Simulation summary

- In4AlP4Sb (space group Cm), (010) surface, 8.4 Å film: DFT (PBE) IP 5.14 eV
- wurtzite BP (space group P6<sub>3</sub>mc, No. 186), point defect Si<sub>P</sub>, 1/18 substitution: PBE+D3(BJ) (remark: doubtful: it includes the strain energy of another functional's geometry) energy of substitution 1.63 eV
- ZrCo<sub>2</sub> (space group Fd-3m, No. 227): DFT (PBEsol) N(E) within ~0.4 eV of E<sub>F</sub> 1.238 states/eV per atom
- ScGa<sub>2</sub>Al<sub>3</sub>N<sub>6</sub> (space group C2/m, No. 12): RPBE calculated band-gap energy 2.86 eV